Computed values

Within r2SCAN+rVV10, K3Sm3HfS8 (space group R-3m) is found to have an average atomic basin volume of potassium from Bader analysis of 21.3 Å^3, an average atomic basin volume of samarium from Bader analysis of 17.8 Å^3, an average atomic basin volume of hafnium from Bader analysis of 12.5 Å^3 and an average atomic basin volume of sulfur from Bader analysis of 33.5 Å^3.